DFT results

compound, symmetry, case, experiment, method, remark, result
orthorhombic ordered In0.5Al0.5P0.75Sb0.25, Amm2, ordered variant in Imm2, -, PW91, doubtful: it includes the strain energy of another functional's geometry, formation energy from the elements -0.32 eV per atom
cubic InAs, F-43m, (001) plane strained biaxially by -2%, -, PBE, doubtful: it includes the strain energy of another functional's geometry, energy difference ΔE with respect to the unstrained lattice 13.71 meV per atom
tetragonal RuZrSr2O6, I4/m, (001) plane strained biaxially by +3.6%, -, TPSS, -, electronic density of states near the Fermi level (within about 0.2 eV) 0.258 states/eV per atom; near-EF spin polarization -99.60 %; maximum local spin moment 1.417 Bohr magnetons
ScBiSb2S6, -, sheet, -, WC, doubtful, ionisation energy 6.20 eV
hexagonal ReMoSe4, P-6m2, -, -, LDA, -, electronic density of states near the Fermi level (within about 0.2 eV) 0.587 states/eV per atom
wurtzite SiC, -, -, "band gap = 3.3 eV (2H, 298 K, indirect, approximate)", HSE06@PBE, -, calculated energy band gap 3.22 eV
SnZrSe3Te, -, "2D sheet, under an in-plane biaxial strain of -1.5%", -, PET-OMAD-S (machine-learned potential), -, min. optical phonon freq. at Γ (imag. as negative) 40.87 cm-1
hexagonal V3Ga3N8, P-6, "uniaxial [0001] strain of +3%, laterally clamped", -, MACE-MPA-0 (machine-learned potential), -, "energy difference ΔE with respect to the unstrained lattice 7.925 meV per atom; σ (uniaxial, tension positive) 6.220 GPa"
Sb2S3, -, sheet, -, PBE+D3, -, calculated direct band gap 1.081 eV
rhombohedral ordered GaP0.2As0.6Sb0.2, R3m, -, -, SevenNet-l3i5 (machine-learned potential), -, average volume per atom 24.2 Å³/atom
trigonal Ti2Si3C5, P3m1, -, -, PBE, -, average volume per atom 11.6 Å³/atom
rhombohedral Al6GaN7, R3m, (0001) plane strained biaxially by -1%, -, PBEsol, -, CBM effective mass 0.38 m_0
cubic HgIr3N, Pm-3m, -, -, PET-OMat-S (machine-learned potential), -, min. optical phonon freq. at Γ (imag. as negative) -118.2 cm-1
BaPbZr2O6, I-42m, -, -, MACE-MPA-0 (machine-learned potential), -, formation energy from the elements -2.98 eV per atom
orthorhombic WMg, Cmmm, (010) plane strained biaxially by -1%, -, PBEsol, without LO-TO splitting, highest phonon wavenumber at q = 0 (without LO–TO splitting) 306 cm-1
NaLi5Sb2, P3m1, -, -, PBEsol, -, average volume per atom 21.0 Å³/atom
orthorhombic SnTe, Cmcm, -, "SnTe (Fm-3m): formation enthalpy = -60.7 kJ/mol, or -0.315 eV/atom (298 K)", optB88-vdW, -, formation energy from the elements -0.28 eV per atom
fluorite-type CuAl2, -, (001) plane strained biaxially by -3%, -, EAM (force field), without LO-TO splitting, highest phonon wavenumber at q = 0 (without LO–TO splitting) 364 cm-1
cubic InTlMg2, F-43m, -, -, PET-OMat-S (machine-learned potential), without LO-TO splitting, highest phonon wavenumber at q = 0 (without LO–TO splitting) 163 cm-1
trigonal SbBP2, P3m1, -, -, PBE, -, average volume per atom 19.8 Å³/atom
2H delafossite AlCuO2, -, (0001) plane strained biaxially by -2%, -, HSE06, -, calculated energy band gap 3.54 eV
orthorhombic Si3GeSn2, Imm2, -, -, MACE-MPA-0 (machine-learned potential), -, bulk modulus 69 GPa
Ga4P3As, Amm2, -, -, AM05, -, formation energy from the elements -0.38 eV per atom
rhombohedral Cu3ScSe3, R-3, -, -, PBEsol, -, average volume per atom 17.8 Å³/atom